DFT results

compound  system  method  remark  Maxwellian-averaged ionization rate coefficient at an electron temperature of 2 eV [m³/s]  Maxwellian-averaged ionization rate coefficient at an electron temperature of 3 eV [m³/s]  Maxwellian-averaged ionization rate coefficient at an electron temperature of 5 eV [m³/s]  Maxwellian-averaged ionization rate coefficient at an electron temperature of 10 eV [m³/s]
gaseous SiCl2(C2H4)  name: dichloro(ethylene)silicon  binary-encounter-Bethe (BEB) theory on Hartree-Fock orbitals with an ωB97M-V threshold  not checked against measurements  2.9e-16  2.5e-15  1.7e-14  9.4e-14
gaseous GeH(NMe2)2  name: bis(dimethylamido)hydridogermanium  binary-encounter-Bethe (BEB) theory on Hartree-Fock orbitals with an ωB97M-V threshold  not checked against measurements  9.1e-16  5.2e-15  2.8e-14  1.4e-13
gaseous PtBr(CO)  name: bromo(carbonyl)platinum  binary-encounter-Bethe (BEB) theory on Hartree-Fock orbitals with an ωB97M-V threshold  not checked against measurements; Hartree-Fock's electronic state may differ from DFT's  4.4e-16  3.2e-15  1.9e-14  9.1e-14
gaseous SiF(OH)3  name: fluorotrihydroxysilane  binary-encounter-Bethe (BEB) theory on Hartree-Fock orbitals with an ωB97M-V threshold  not checked against measurements  3.3e-17  4.7e-16  4.8e-15  3.6e-14
gaseous InMeF(dmp)  name: (3-dimethylaminopropyl)fluoro(methyl)indium  binary-encounter-Bethe (BEB) theory on Hartree-Fock orbitals with an ωB97M-V threshold  not checked against measurements  4.3e-16  3.4e-15  2.4e-14  1.3e-13
gaseous Ni(OH)(Me-amd)  name: (N,N'-dimethylacetamidinato)(hydroxo)nickel  binary-encounter-Bethe (BEB) theory on Hartree-Fock orbitals with an ωB97M-V threshold  not checked against measurements; Hartree-Fock's electronic state may differ from DFT's  5.6e-16  3.6e-15  2.1e-14  1.1e-13
gaseous C2F3I  name: trifluoroiodoethylene  binary-encounter-Bethe (BEB) theory on Hartree-Fock orbitals with an ωB97M-V threshold  not checked against measurements  2.8e-16  2.1e-15  1.3e-14  6.5e-14
gaseous CoCl(CO)  name: carbonylchlorocobalt  binary-encounter-Bethe (BEB) theory on Hartree-Fock orbitals with an ωB97M-V threshold  not checked against measurements; Hartree-Fock's electronic state may differ from DFT's  1.6e-16  1.4e-15  9.4e-15  5.2e-14
gaseous Ga(CF3)  name: (trifluoromethyl)gallium  binary-encounter-Bethe (BEB) theory on Hartree-Fock orbitals with an ωB97M-V threshold  not checked against measurements  2e-16  1.3e-15  7.6e-15  4e-14
gaseous (SiMe2OMe)2O  name: 1,3-dimethoxytetramethyldisiloxane  binary-encounter-Bethe (BEB) theory on Hartree-Fock orbitals with an ωB97M-V threshold  not checked against measurements  3e-16  3.1e-15  2.5e-14  1.6e-13
gaseous AlH(OH2)  name: aquahydridoaluminium  binary-encounter-Bethe (BEB) theory on Hartree-Fock orbitals with an ωB97M-V threshold  not checked against measurements; a structure keeps a stray imaginary mode  1.6e-15  7e-15  2.6e-14  8.3e-14
gaseous In(OiPr)  name: isopropoxoindium  binary-encounter-Bethe (BEB) theory on Hartree-Fock orbitals with an ωB97M-V threshold  not checked against measurements  4.8e-16  3.3e-15  1.9e-14  9.4e-14